{"formula": "NaTl2AlF6", "sg": "Fm-3m", "xc": "mBJ", "CBM effective mass [m0]": 0.57}
{"formula": "Sr3Ga3Ge2SbO14", "sg": "P321", "case": "-1.5% biaxial strain in the (0001) plane", "xc": "PBEsol", "V/N [Å³ per atom]": 13}
{"formula": "orthorhombic RuAsP", "sg": "Pmn2_1", "case": "(001) in-plane biaxial strain of +1%", "xc": "PBEsol+DMFT", "largest screened d-shell local moment in the paramagnetic phase [μB]": 0.039, "instantaneous d-shell moment (maximum over sites) [μB]": 1.419}
{"formula": "trigonal Sc6O", "sg": "P-31m", "case": "-4.5% axial strain along [0001] at fixed cross-section", "xc": "HSE06", "D(E) averaged from about 0.2 eV below to about 0.2 eV above EF [states/eV per atom]": 1.029, "strain energy per atom [meV atom⁻¹]": 19.96, "uniaxial stress σ (positive in tension) [GPa]": -6.767}
{"formula": "trigonal Co2Zn2Ge", "sg": "P-3m1", "case": "-1.6% strain applied along the [11-20] axis", "xc": "HSE06", "remark": "without LO-TO splitting", "highest Γ-point phonon frequency [cm-1]": 303}
{"formula": "tetragonal indium monoxide (InO)", "sg": "I4/mmm", "xc": "M06-HF", "calculated E_gap [eV]": 7.7}
{"formula": "trigonal HfSeTe", "sg": "P3m1", "case": "(0001) in-plane biaxial strain of +3%", "xc": "rVV10", "V/N [Å³ per atom]": 30}
{"formula": "tetragonal LaCuZnGe2", "sg": "I-4m2", "xc": "r2SCAN", "formation energy [eV per atom]": -0.6}
{"formula": "triclinic GaPOTeSe2", "sg": "P1", "xc": "HSE06", "minimum optical phonon frequency ω_min at the Γ point (imaginary modes negative) [cm-1]": 40.56}
{"formula": "tetragonal La3FeSn", "sg": "P4mm", "xc": "HSE06", "bulk modulus K [GPa]": 48}
{"formula": "A15 Zr3Sn", "sg": "Pm-3n", "xc": "PBEsol", "calculated E_gap [eV]": 0.0, "lab value": "band gap 0 eV (A15, a metal, no gap)"}
{"formula": "Ta5VN6", "sg": "P-6", "xc": "PET-OMAD-S (machine-learned potential)", "bulk modulus K [GPa]": 296}
{"formula": "rhombohedral Ti2PtNiGe2", "sg": "R3m", "xc": "r2SCAN", "V/N [Å³ per atom]": 16}
{"formula": "Ba2MgF6", "sg": "P-3m1", "xc": "r²SCAN+D4", "CBM effective mass [m0]": 0.85}
{"formula": "triclinic Pt2Te2ClF3", "sg": "P1", "xc": "rVV10", "length of lattice vector a [Å]": 3.929, "unit cell dimension b [Å]": 6.565, "lattice parameter c [Å]": 6.737, "theoretical density [g/cm3]": 7.411, "average nearest-neighbor distance [Å]": 2.186}
{"formula": "ScInGaN3", "sg": "P3m1", "case": "+0.75% uniaxial strain along [0001]", "xc": "r2SCAN", "V/N [Å³ per atom]": 11}
{"formula": "rhombohedral thallium tin triiodide (TlSnI3)", "sg": "R-3", "xc": "rVV10", "remark": "doubtful", "lattice parameter c [Å]": 23.16}
{"formula": "Ti2S2SeTe", "sg": "P3m1", "xc": "BEEF-vdW", "V/N [Å³ per atom]": 23}
{"formula": "rhombohedral titanium tin carbide (Ti2SnC)", "sg": "R3m", "xc": "LDA", "remark": "doubtful: it includes the strain energy of another functional's geometry", "formation energy [eV per atom]": -0.8}
{"formula": "monoclinic BaNi2Si2", "sg": "C2/m", "xc": "PBEsol+DMFT", "calculated E_gap [eV]": 0.0}
{"formula": "orthorhombic In2VAsO8", "sg": "Amm2", "xc": "PET-OMAD-S (machine-learned potential)", "bulk modulus K [GPa]": 78}
{"formula": "orthorhombic Ag2CdVS2Te2", "sg": "Fmm2", "xc": "PBEsol", "V/N [Å³ per atom]": 26}
{"formula": "orthorhombic vanadium disilicide (VSi2)", "sg": "Fddd", "xc": "PBEsol+DMFT", "largest screened d-shell local moment in the paramagnetic phase [μB]": 0.181, "instantaneous d-shell moment (maximum over sites) [μB]": 1.831, "quasiparticle mass enhancement factor m*/mb": 1.199}
{"formula": "orthorhombic Ca2Zn2AsS2Cl", "sg": "Imm2", "xc": "PET-MAD-S 1.6 (machine-learned potential)", "formation energy [eV per atom]": -1.4}
{"formula": "tetragonal MgAg2TiSe4", "sg": "I-4", "case": "+0.75% shear, axes [110] and [001]", "xc": "r2SCAN", "strain energy per atom [meV atom⁻¹]": 0.060, "τ_shear [GPa]": 0.098}
{"formula": "orthorhombic Ti3In", "sg": "Pmmn", "xc": "r2SCAN", "calculated E_gap [eV]": 0.0}
{"formula": "rhombohedral InAl6N7", "sg": "R3m", "xc": "r2SCAN", "V/N [Å³ per atom]": 11}
{"formula": "orthorhombic Be4Te3Se", "sg": "Amm2", "case": "(010) in-plane biaxial strain of +2%", "xc": "GFN1-xTB (tight binding)", "minimum optical phonon frequency ω_min at the Γ point (imaginary modes negative) [cm-1]": 44.28}
{"formula": "TiMo2Pt", "sg": "P42/mmc", "xc": "r²SCAN+D3(BJ)-ATM+SOC", "D(E) averaged from about 0.2 eV below to about 0.2 eV above EF [states/eV per atom]": 1.149}
{"formula": "tetragonal BaNiPF", "sg": "P4/nmm", "xc": "HSE06", "D(E) averaged from about 0.2 eV below to about 0.2 eV above EF [states/eV per atom]": 0.286}
{"formula": "rhombohedral In5AsSb4", "sg": "R3m", "case": "in the Ga5AsSb4 lattice", "xc": "r2SCAN", "remark": "without LO-TO splitting", "highest Γ-point phonon frequency [cm-1]": 260}
{"formula": "monoclinic InGa2SbAs2", "sg": "Cm", "xc": "PET-OMat-S (machine-learned potential)", "formation energy [eV per atom]": -0.2}